Computed values

Crystal & Symmetry & Case & Functional & IP [eV] \\
\hline
ordered CdS$_{0.75}$Te$_{0.25}$(010) & No. 8 & 10.6 Å film & BLYP & 5.41 \\